Calculated properties

1. CuSe [P6_3/mmc]: LDA N(E) within ~0.2 eV of E_F 0.637 states/eV per atom
2. L21 Ru2FeSn (110), 8.7 Å thick film: GGA-PBE N(E) within ~0.2 eV of E_F 1.016 states/eV per atom, spin polarization near the Fermi level 22.45 %, highest spin magnetic moment among all atomic sites 2.938 μ_B
3. NaPtInPb [F-43m]: GGA-PBEsol N(E) within ~0.2 eV of E_F 0.340 states/eV per atom, average band velocity magnitude at E_F 8.687 10⁵ m/s
4. fluorite-type CoSi2 [Fm-3m]: WC N(E) within ~0.2 eV of E_F 0.339 states/eV per atom, average band velocity magnitude at E_F 7.556 10⁵ m/s
5. FeB-type TiSi (010) [Pnma], 7.2 Å thick film: GGA-PBE N(E) within ~0.2 eV of E_F 0.691 states/eV per atom
6. NbWTe4 [Cm], 2D slab, layer count 2: PBE+D3(BJ) N(E) within ~0.2 eV of E_F 0.544 states/eV per atom
7. CoPd [Pmmn], (100) surface, 5.3 Å film: GGA-PBEsol N(E) within ~0.2 eV of E_F 1.038 states/eV per atom, spin polarization near the Fermi level -70.04 %, highest spin magnetic moment among all atomic sites 2.043 μ_B
8. CeIr2P2 [P4/nmm], (100) surface, 8.2 Å film: rSCAN N(E) within ~0.2 eV of E_F 0.862 states/eV per atom
9. δ-Ni3Sb: vdW-DF2 N(E) within ~0.2 eV of E_F 0.780 states/eV per atom
10. rocksalt InN (001) [Fm-3m], 7.0 Å thick film: LDA (remark: doubtful) N(E) within ~0.2 eV of E_F 0.131 states/eV per atom
11. Au2InGa2 (0001) [P6_3/mmc], 12.8 Å thick film: GGA-PBEsol N(E) within ~0.2 eV of E_F 0.353 states/eV per atom
12. Y3Au2 (100) [P4/mbm], 12.1 Å thick film: LDA N(E) within ~0.2 eV of E_F 1.153 states/eV per atom